Simulation summary

* bare (0001)-oriented ruthenium surface, Cl atom (bonded to Nb) of intact adsorbed NbCl5, adsorbed at a surface density of 0.99 × 10¹⁴ per cm²: r2SCAN on r2SCAN+rVV10 geometries (remark: a charge-transfer final state, so the main line may lie higher) net Bader charge of the core-ionized chlorine atom, core-hole charge included 0.01 e, screening electrons gained by the adsorbate with the core hole (Bader count, which overstates charge transfer) 0.87
* anatase TiO$_{2}$ with 6 Ti replaced by Sn in a supercell of 8 formula units, SQS, no configurational averaging, zero stress, space group: C2/m: PBEsol (remark: not checked against measurements) calculated electronic band gap 2.4 eV
* reduced-density amorphous InGaZnO$_{4}$ (ρ = 5.24 g cm⁻³), O atom (neighbours In at 2.13 Å (which has 5 O), In at 2.15 Å (6 O), In at 2.16 Å (6 O)), quenched sample no. 2, free of defects, convolved with a 1 eV broadening function, energies calibrated on the observed peak of ZnO: r2SCAN with a full core hole (remark: such values missed their lab check; a learned potential made the glass) E$_{onset}$ (O K-edge, σ = 0.25 Mb) 531.37 eV, O K-edge absorption centroid position in the 528–548 eV window 538.18 eV, location of the 1st of 3 maxima in the O K-edge absorption cross-section 533.3 eV, hν at the 2nd of 3 O K-edge absorption maxima 538.2 eV, hν at O K-edge XAS peak 3 of 3 544.2 eV
* gas-phase dissociation V(OMe)4⁻ → V(OMe)3⁻ + OCH3: ωB97M-V//ωB97X-D3(BJ) (remark: not checked against measurements) dissociation energy at 0 K 3.97 eV
* isolated neutral B–Ne diatomic system, lowest of the calculated electronic states: scalar-relativistic r2SCAN energy of the next electron configuration found above the lowest at 0.25 Å separation 0.97 eV, energy of the next electron configuration found above the lowest at 0.3 Å separation 0.95 eV, energy of the next electron configuration found above the lowest at 0.35 Å separation 0.13 eV, energy of the next electron configuration found above the lowest at 0.4 Å separation 0.73 eV, energy of the next electron configuration found above the lowest at 0.45 Å separation 0.69 eV, energy of the next electron configuration found above the lowest at 0.5 Å separation 0.61 eV
* a-InGaZnO (In:Ga:Zn = 2:1:1), In atom (bonded to 6 O; 3.68 Å from the defect) at an O vacancy (charge +2; the missing O was bonded to 2 In, 1 Ga and 1 Zn; nearest metals Zn at 2.2 Å, Ga at 2.4 Å, In at 2.4 Å, In at 2.6 Å and Zn at 3.5 Å): LAK on r2SCAN geometries (remark: such values missed their lab check, which had only other elements; a learned potential made the glass) ¹¹⁵In NMR quadrupolar coupling parameter C_Q 172 MHz
* a free-standing (110) film of 5 cation layers cut from tetragonal (P42/nmc) ZrO2, indexed on a 3.6 × 3.6 × 5.2 Å cell, bare, held to its symmetry: HSE06 on r2SCAN+rVV10 geometries (remark: not checked against measurements; keeps its phase only while its symmetry is held; the k-mesh can miss a band edge) EA (bulk band edge, mean of both faces) 3.14 eV
* AlMe3 adsorbed on AlN(10-10), with one OH on each top Al and one H on each top N, coverage 1.08 per nm², intact: ωB97M-V//r2SCAN+rVV10 (remark: not checked against measurements; counts from the monomer, though the vapour can be largely dimers; the surface is metastable, as it has a lower form) adsorption energy E$_{ads}$ (negative = exothermic) -1.40 eV
* amorphous Si$_{3}$N$_{4}$ with 4.3 NH$_{2}$ and 4.3 NH per 100 Å² of surface, tricarbonyl(trimethylenemethane)ruthenium adsorbed on a full inhibitor layer of butyltrihydroxysilane (bound by Si(nBu)(OH)3 + NH2* → SiC4H11O3* + NH3; 3.4 per nm²), 10 Pa gas pressure, 1.16 nm² cell: transition-state theory on HSE06-D3(BJ)//r2SCAN+rVV10 (remark: not checked against measurements; one patch of a glass that a learned potential made; the slab has a lower form; with estimated vibrations) base-10 logarithm of the equilibrium fractional coverage of the intact adsorbate at 250 °C, without reactions -9.3
* Zr5Al3C (P63/mcm), r2SCAN structure: LAK average Fermi velocity 3.95 ×10⁵ m/s
* adsorbed HCl on Al/Rh-terminated RhAl(110): detailed balance with unit sticking on optB88-vdW//rev-vdW-DF2 (remark: the same calculation in rev-vdW-DF2 missed its lab check on binding energies; some starts fell apart, so it may be short-lived) log10 of the desorption rate constant in s⁻¹ at 200 °C 10.9, log10 of the desorption rate constant in s⁻¹ at 300 °C 11.4, log10 of the desorption rate constant in s⁻¹ at 400 °C 11.6
* dinickel phosphide (P$\bar{6}$2m): RPBE//rev-vdW-DF2 (remark: not checked against measurements) harmonic Gibbs free energy of formation at 200 °C from solid Ni and black phosphorus -0.476 eV per atom, harmonic Gibbs free energy of formation at 300 °C from solid Ni and black phosphorus -0.479 eV per atom, harmonic Gibbs free energy of formation at 400 °C from solid Ni and black phosphorus -0.482 eV per atom